crystal; symmetry; case; theory; remark; result
monoclinic HfO2; P2_1/c, no. 14; S-on-O substitution (S_O), charge 0, on the O site with 3 Hf at 2.04 to 2.14 Å, atom: Hf with 6 O at 2.04 to 2.34 Å and 1 S at 2.37 Å, 2.4 Å from the defect; HSE06 ΔSCF on r²SCAN geometries; "such values missed their lab check, which had only other elements; the frozen core may make Hf's shifts 10 to 20% too large"; core-level Hf 4f binding-energy shift (relative to the perfect crystal) -0.27 eV
amorphous HfO2 on amorphous InGaZnO4; -; "Hf atom (bonded to 6 O at 1.98 to 2.43 Å and 1 F at 2.29 Å; bonded to the added F; 2.2 Å into the amorphous HfO2 from the interface) at an O vacancy with added 2 F (charge 0; 0.8 Å into the amorphous HfO2 from the interface) in a stack"; PBEsol ΔSCF on HSE06 geometries; "atoms' shifts narrowly missed their lab check; one small model of the interface; includes a wider rearrangement of the stack; atoms move off their sites; the frozen core made Hf's shifts 21% too large in test molecules"; "core-level Hf 4f binding-energy shift (relative to the mean line inside the amorphous HfO2 without the defect) -0.16 eV; initial-state part of the Hf 4f shift (relative to the mean line inside the amorphous HfO2 without the defect) -0.23 eV; final-state (screening) part of the Hf 4f shift (relative to the mean line inside the amorphous HfO2 without the defect) 0.07 eV"
HfSiO4; I41/amd; Al on Si's site, charge -1, atom: Hf with 8 O at 2.13 to 2.29 Å, 3.0 Å from the defect; PBEsol ΔSCF on r²SCAN geometries; "such values missed their lab check, which had only other elements; the frozen core may make Hf's shifts 10 to 20% too large"; core-level Hf 4f binding-energy shift (relative to the perfect crystal) -0.49 eV
o-phase Hf0.5Zr0.5O2(100) on an amorphous SiO2 layer; -; "Hf atom (bonded to 6 O at 2.06 to 2.59 Å and 1 Si at 2.68 Å; 1.7 Å from the defect's centre; 1.2 Å into the orthorhombic Hf0.5Zr0.5O2 from the interface) at an O vacancy (charge -2; 0.3 Å into the orthorhombic Hf0.5Zr0.5O2 from the interface) in a stack"; HSE06 ΔSCF; "atoms' shifts narrowly missed their lab check; one small model of the interface; the alloy is an ordered stand-in; the frozen core made Hf's shifts 21% too large in test molecules"; core-level Hf 4f binding-energy shift (relative to the same atom without the defect) -1.95 eV
monoclinic HfO2(010) slab contacted on both sides by TiN(001); -; "Hf atom (bonded to 6 O at 1.96 to 2.25 Å and 1 N at 2.88 Å; 2.8 Å from the defect's centre; 2.8 Å into the monoclinic HfO2(010) from the electrode's outer plane) at an O vacancy (2.0 Å into the monoclinic HfO2(010) from the electrode's outer plane) in a stack"; r²SCAN ΔSCF; "atoms' shifts narrowly missed their lab check; one small model of the interface; the stack has a lower, rebuilt form; without the defect, a final state screened by an electron from the metal, up to 1 eV under the poorly screened one; the frozen core made Hf's shifts 21% too large in test molecules"; core-level Hf 4f binding-energy shift (relative to the same atom without the defect) -0.53 eV
non-crystalline HfO2 layer over a non-crystalline Al2O3 underlayer; -; "Hf atom (bonded to 6 O at 2.01 to 2.40 Å; 2.3 Å from the defect's centre; 4.8 Å into the amorphous HfO2 from the interface) at an O vacancy (charge +2; 3.1 Å into the amorphous HfO2 from the interface) in a stack"; r²SCAN ΔSCF on HSE06 geometries; "atoms' shifts narrowly missed their lab check; one small model of the interface; the frozen core made Hf's shifts 21% too large in test molecules"; core-level Hf 4f binding-energy shift (relative to the same atom without the defect) 0.62 eV
HfZrO4; Pc, no. 7; H–C complex (H_i–C_O), polar orthorhombic phase, Hf and Zr in alternate (001) planes, charge -3, on the O site with 2 Hf at 2.13 to 2.25 Å and 2 Zr at 2.13 to 2.26 Å, atom: Hf with 1 H at 2.03 Å, 1 C at 2.10 Å and 6 O at 2.11 to 2.50 Å, 2.0 Å from the defect; r²SCAN ΔSCF; "such values missed their lab check, which had only other elements; the frozen core may make Hf's shifts 10 to 20% too large"; "core-level Hf 4f binding-energy shift (relative to the perfect crystal) -1.47 eV; initial-state part of the Hf 4f shift (relative to the perfect crystal) -1.04 eV; final-state (screening) part of the Hf 4f shift (relative to the perfect crystal) -0.43 eV"
HfO2/SiO2 on a (110)-oriented silicon substrate; -; "Hf atom (bonded to 6 O at 1.97 to 2.26 Å; bonded to the added O; 0.3 Å into the amorphous SiO2 from the SiO2/HfO2 interface nearest the channel's lower face) at interstitial O (charge -2; 0.8 Å into the amorphous HfO2 from the SiO2/HfO2 interface nearest the channel's lower face) in a stack"; r²SCAN ΔSCF on HSE06 geometries; "atoms' shifts narrowly missed their lab check; one small model of the interface; includes a wider rearrangement of the stack; without the defect, a final state kept from drawing electrons into an empty level; a final state kept from drawing electrons into an empty level; the frozen core made Hf's shifts 21% too large in test molecules"; core-level Hf 4f binding-energy shift (relative to the same atom without the defect) -0.75 eV
amorphous HfO2 on amorphous InGaZn4O7; -; "Hf atom (bonded to 5 O at 1.96 to 2.24 Å; 2.1 Å from the defect's centre; 0.6 Å into the amorphous HfO2 from the interface) at an O vacancy with added NH (charge +4; 0.4 Å into the amorphous InGaZn4O7 from the interface) in a stack"; PBEsol ΔSCF on HSE06 geometries; "atoms' shifts narrowly missed their lab check; one small model of the interface; includes a wider rearrangement of the stack; atoms move off their sites; the passivant doesn't stay bonded at the defect; the frozen core made Hf's shifts 21% too large in test molecules"; "core-level Hf 4f binding-energy shift (relative to the same atom without the defect) 0.32 eV; initial-state part of the Hf 4f shift (relative to the same atom without the defect) 0.31 eV; final-state (screening) part of the Hf 4f shift (relative to the same atom without the defect) 0.01 eV"